Computed values

## F interstitial in amorphous In-Ga-O (In:Ga = 1:5), fluoride site at q = -1, bond lengths F–Ga 1.98 Å and F–In 2.23 Å, E_F at the CBM, referenced to ½F2
DD-PBE0 results
remark: a learned potential made the glass; not checked against measurements; one site in one model
formation energy in charge state -1: -3.58 eV